| Formula | Space group | Method | Calculated band-gap energy [eV] |
|---|---|---|---|
| SrPdZn11 | C2/m | r2SCAN | 0.00 |
| BC9N2Br2Cl5F2 | P-1 | HSE06 | 2.08 |
| Co3Y4C5 | C2/m | r2SCAN | 0.00 |
| UBa4S6 | R-3c | HSE06 | 2.68 |
| PaNaS3 | R-3 | HSE06 | 3.17 |
| CsCl3 | Pnma | HSE06 | 3.88 |
| SnMnCu2Te3S | Cm | r2SCAN+rVV10 | 0.33 |
| Rb5PSe4Cl2 | Amm2 | HSE06 | 2.86 |